Simulation summary

Calculations on interstitial hydrogen in amorphous InGaZnO4 quenched at 270 K/ps (charge state +1, hydroxyl group, bonds O–Ga 2.02 Å, O–Zn 2.07 Å, O–In 2.23 Å, nearest H···O contact 2.02 Å) with r²SCAN (remark: a learned potential made the glass; this method's wavenumbers just missed their lab check) yield a harmonic O-H stretch wavenumber of 3576 cm-1, a O-H bond length of 0.974 Å and a Bader charge of H of 0.61 e.
With r²SCAN, we obtain for hydrogen interstitial (H_i) in a-In-Ga-Zn-O with In:Ga:Zn = 1:1:2 (-1 charge state, OH with O bonded to In×2 (2.12/2.17 Å), d(H···O) = 1.88 Å to the next O) (remark: a learned potential made the glass; this method's wavenumbers just missed their lab check) a harmonic O-H stretch wavenumber of 3416 cm-1, a O-H bond length of 0.981 Å and a Bader charge of H of 0.60 e.